{"formula": "tetragonal CaTlH", "sg": "P4/nmm, No. 129", "xc": "r2SCAN", "resistivity times mean free path along worst axis [×10⁻¹⁶ Ω m²]": 37.0}